Computed values

We ran r2SCAN molecular dynamics on the recoil ejection of CuBr from the surface of Br/Cu(111) at a coverage of 4.6 atoms/nm² (CuBr incl. shared ligands, outward surface-normal recoil of 5.127 eV (one trajectory), 9 Cu-Cu and 2 Br-Cu surface bonds, Cu 2.02 Å below the top atom, 0.66 nm² cell, 0 K) and found that its CuBr height at 22.05 fs relative to its initial position is 0.560 Å, its CuBr height at 43.8 fs relative to its initial position is 1.07 Å, its CuBr height at 66.62 fs relative to its initial position is 1.55 Å, its CuBr height at 93.24 fs relative to its initial position is 2.03 Å, its CuBr height at 128.9 fs relative to its initial position is 2.56 Å and its CuBr height at 168.9 fs relative to its initial position is 3.01 Å.